underdense amorphous InGaZnO4 of density 5.53 g/cm³, O atom (bonded to 4 In at 2.13 to 2.34 Å), melt-quench model no. 8, without defects
functional: r2SCAN with semicore states
remark: such values missed their lab check; a learned potential made the glass
nuclear quadrupole coupling constant C_Q of ¹⁷O: 3.27 MHz